Formula; Space group; System; Theory; Mean outward relaxation of the nearest neighbours around the defect [angstrom]; Maximum atomic displacement in the host lattice [angstrom]
Ni4Mn3Al; Im-3m; neutral Va_Ni, supercell of 32 atoms; DFT (PBEsol); -0.071; 0.074
ordered Si0.125Ge0.875; P-43m; neutral Va_Ge (next to 4 Ge), supercell of 64 atoms; DFT (PBE); -0.300; 0.306
InGa3N4; P63mc; neutral Ga-on-In antisite, 48-atom cell; DFT (r2SCAN); -0.154; 0.155
K2PdC2; P-3m1; neutral Va_C, supercell of 30 atoms; DFT (LDA); -0.673; 0.769
Ti3CN2; P-3m1; neutral Va_N, supercell of 24 atoms; DFT (PBE); 0.067; 0.073
Hf3TaNb2C6; P-3m1; neutral Va_Hf (site 1 of 2), supercell of 36 atoms; DFT (PBE); 0.069; 0.069
tetragonal zinc orthotitanate; -; neutral Va_Ti, supercell of 28 atoms; DFT (PBE); 0.275; 0.410
Sc2In2AlN5; R3m; neutral Va_In (site 2 of 2), supercell of 40 atoms; DFT (PBEsol); 0.101; 0.117
Pb3CdSSe3; R3m; neutral Pb_Cd, supercell of 32 atoms; DFT (r2SCAN); 0.125; 0.128
Ta3Mn3Sb2; Pmm2; neutral Mn-on-Sb antisite (site 1 of 2), 32-atom cell; DFT (PBE); -0.126; 0.251
Ga2AsBi; P-4m2; neutral As_Bi, supercell of 32 atoms; DFT (PBE); -0.185; 0.186
ordered Si0.5Sn0.25Ge0.25; P-4m2; neutral Va_Ge, supercell of 32 atoms; DFT (PBE); -0.429; 0.473
GeSi2N4; Pm; neutral Ge vacancy (site 1 of 2), 28-atom cell; DFT (PBE); 0.025; 0.137
Mg4S2SeTe; P3m1; neutral Va_Te, supercell of 32 atoms; DFT (PBE); -0.263; 0.464
ordered Si0.5Ge0.5; P3m1; neutral Va_Ge (site 2 of 4), supercell of 32 atoms; DFT (PBEsol); -0.275; 0.285
TaW3Si8; Pmmm; neutral Va_W (site 1 of 2), supercell of 24 atoms; DFT (PBE); -0.046; 0.061
WO3; Pm-3m; neutral O vacancy, 32-atom cell; DFT (PBE); 0.105; 0.105
Sn3GeSi2N8; Pm; neutral Va_Si (site 2 of 2), supercell of 28 atoms; DFT (PBE); 0.141; 0.334
Sc4AlInN6; C2/m; neutral In-on-Sc antisite (site 1 of 2), 24-atom cell; DFT (PBE); 0.051; 0.065
InGa3TeSe3; P3m1; neutral Va_Ga (site 3 of 3), +2% biaxial strain in the (0001) plane of the ordered structure, 32-atom supercell; PBE+D3(BJ); 0.101; 0.926
Cd5ZnO6; P-3m1; neutral Va_O (site 1 of 3), supercell of 36 atoms; DFT (PBEsol); -0.058; 0.058
TaSn4S10; P-3m1; neutral Va_Sn (site 2 of 2), supercell of 45 atoms; rVV10; -0.099; 0.216
Y3Sc4InN8; Pm; neutral Va_Y (site 3 of 3), supercell of 32 atoms; DFT (PBE); 0.117; 0.152
TiTaSi2; Immm; neutral Ta-on-Ti antisite, under +1% of biaxial strain in the (010) plane (on the ordered crystal's own axes), 32-atom cell; DFT (PBE); 0.029; 0.062